Calculated properties

RPBE run on diffusion of the interstitial Cl along the Σ7 (21-30) twin boundary in WC-type TaN (remark: not checked against measurements; a path might leave an antisite behind; the defect's lowest form includes an antisite, and might come apart; some host atoms leave their sites in the lowest form) finished: lowest-direction migration energy relative to bulk = -1.09 eV, migration barrier in the easiest direction minus the bulk's, plus the segregation energy = -8.98 eV